First-principles data

zinc-blende GaSb (space group F-43m) (+2% biaxial strain in the (110) plane) was studied in DFT (PBEsol), where its volumetric mass density equals 5.414 g cm⁻³, its average distance from each atom to its closest neighbor equals 2.661 angstrom, its d_min(Ga–first shell) equals 2.661 angstrom, its longest Ga–X distance (X = first-shell neighbor) equals 2.684 angstrom and its strain component in the direction normal to (110) equals -1.064 %. As measured, unstrained GaSb (F-43m) has a density of 5.619 g/cm³ (single crystal, 293 K).
Within DFT (PBEsol), Al2InN3 (space group P-3m1) is found to have a volumetric mass density of 6.016 g cm⁻³, an average distance from each atom to its closest neighbor of 2.097 angstrom, a unit-cell parameter a of 3.003 angstrom, a lattice parameter c of 7.450 angstrom and an average distance from the Al site to its 6 nearest neighbors of 2.072 angstrom.
Na3Li3Sb2 (space group P-6m2, no. 187) was studied in DFT (PBEsol), where its volumetric mass density equals 2.830 g cm⁻³, its average distance from each atom to its closest neighbor equals 2.923 angstrom, its unit-cell parameter a equals 5.022 angstrom, its lattice parameter c equals 8.955 angstrom, its average nearest-neighbor distance around Na (CN = 9) equals 3.177 angstrom and its average nearest-neighbor distance around Li (CN = 9) equals 3.171 angstrom.
Li4ClF3 (space group Pm-3m, no. 221) was studied in DFT (PBEsol), where its volumetric mass density equals 2.375 g cm⁻³, its average distance from each atom to its closest neighbor equals 2.190 angstrom, its unit-cell parameter a equals 4.380 angstrom, its average nearest-neighbor distance around F (CN = 6) equals 2.190 angstrom and its average nearest-neighbor distance around Cl (CN = 6) equals 2.190 angstrom.
Within DFT (r2SCAN), hexagonal diamond Si (space group P63/mmc) is found to have a volumetric mass density of 2.318 g cm⁻³, an average distance from each atom to its closest neighbor of 2.351 angstrom, a unit-cell parameter a of 3.829 angstrom, a lattice parameter c of 6.336 angstrom and a shortest Si nearest-neighbor distance of 2.351 angstrom. When Si (P63/mmc) is measured, a = 3.8, c = 6.28 Å (Si(IV), hexagonal hP4, 293 K, metastable phase). When Si (cubic, Fd-3m) is measured, the density is 2.33 g/cm³ (298 K).
Hg2SeTe (space group R3m, no. 160) was studied in DFT (PBEsol), where its volumetric mass density equals 7.938 g cm⁻³, its average distance from each atom to its closest neighbor equals 2.700 angstrom, its unit-cell parameter a equals 4.480 angstrom, its lattice parameter c equals 21.94 angstrom and its average distance from the Hg site to its 4 nearest neighbors equals 2.745 angstrom.
HgZnAs (space group F-43m, no. 216) was studied in DFT (r2SCAN), where its volumetric mass density equals 8.375 g cm⁻³, its average distance from each atom to its closest neighbor equals 2.800 angstrom, its unit-cell parameter a equals 6.466 angstrom and its average distance from the Hg site to its 4 nearest neighbors equals 2.800 angstrom.
Within DFT (PBEsol), Zr2RuN (space group P6_3/mmc, no. 194) is found to have a volumetric mass density of 8.364 g cm⁻³, an average distance from each atom to its closest neighbor of 2.388 angstrom, a unit-cell parameter a of 3.169 angstrom, a lattice parameter c of 13.58 angstrom and an average distance from the N site to its 6 nearest neighbors of 2.266 angstrom.